DFT results

Calculations on Ca4MgSe5 (space group R-3m, #166) with PBEsol yield a static k value of 13.0.

Calculations on Rb2AgSb (space group Cmcm, #63) with r2SCAN yield a static k value of 10.3.